OSZn2 (I-42d, no. 122) was studied in PBEsol, where its volume equals 15.0 Å³/atom.
Germanium-site arsenic in GeHf (Fm-3m, no. 225) (1-in-16 replacement) was studied in r2SCAN, where its density of states within about 0.4 eV of the Fermi level equals 0.235 states/eV per atom.
Within PET-OMAD-S (machine-learned potential), GaPdRh (I4mm, no. 107) is found to have a volume of 13.9 Å³/atom.
BaCaCu2Si2 (P-3m1) was studied in SevenNet-l3i5 (machine-learned potential), where its energy of formation equals -0.34 eV/atom.
the AgAl2Ti(110) surface (P4mm, no. 99) (d_slab = 8.4 Å) was studied in r2SCAN, where its mean distance to the nearest neighbour equals 2.699 Å, its distance between the film's outermost nuclei equals 6.575 Å and its shortest distance between two atoms equals 2.679 Å.
Within HSE06, a neutral magnesium vacancy in FrLiMgTe2 (I-4m2, no. 119) (vs. pure elements, 25 atoms/cell) (remark: doubtful: it includes the strain energy of another functional's geometry) is found to have a defect formation energy of 4.44 eV.
Within revTPSS, gallium-site tin in ordered Sc0.5Ga0.5N (P3m1, no. 156) (1-in-9 replacement) (remark: doubtful: it includes the strain energy of another functional's geometry) is found to have a substitution energy of 1.74 eV.
Within r2SCAN+D3(BJ), a freestanding sheet of BrH4P (P4/nmm, no. 129) (1L) is found to have an ionization energy of 6.56 eV.
Within LDA, indium-site cadmium in Ga2In4LaPd (P4/mmm, no. 123) (1-in-16 replacement) (remark: doubtful: it includes the strain energy of another functional's geometry) is found to have a substitution energy of 0.05 eV.
A neutral lead vacancy in KPPb (P6_3mc, no. 186) (24-atom simulation cell) was studied in vdW-DF2, where its computed widest gap near the Fermi level equals 0.479 eV and its computed gap between filled and empty levels equals 0.000 eV.
A neutral Al-on-Pt antisite in YPt2Al (R-3m) (32-atom cell, from the pure elements) was studied in r2SCAN+SOC (remark: doubtful: it includes the strain energy of another functional's geometry), where its defect formation energy equals 0.99 eV.
the CaMgPd(001) surface (Pnma, no. 62) (d_slab = 12.6 Å) was studied in r2SCAN, where its density of states within about 0.2 eV of the Fermi level equals 0.394 states/eV per atom.